CHOH on the (111) face of rhodium precovered by N,N′-dimethylacetamidinate at 2.5 per nm², 1.57 nm² cell, Me-amd: N,N'-dimethylacetamidinate by rev-vdW-DF2 -> minimum adsorbate–surface C–Rh distance 2.04 angstrom, C-H bond length of the adsorbed species 1.11 angstrom, C-O bond length of the adsorbed species 1.38 angstrom, O-H bond length of the adsorbed species 0.99 angstrom